{"compound": "α-aluminium fluoride", "space_group": "R-3c", "system": "point defect Li_Al", "method": "r²SCAN", "remark": "this charge state isn't settled", "shortest Li–F bond length, q = +1 [angstrom]": 1.86, "distance of the Li atom from the lattice site, charge +1 [angstrom]": 0.04, "shortest Li–F bond length, q = -1 [angstrom]": 1.76, "distance of the Li atom from the lattice site, charge -1 [angstrom]": 0.26, "shortest Li–F bond length, q = -2 [angstrom]": 1.92, "distance of the Li atom from the lattice site, charge -2 [angstrom]": 0.01}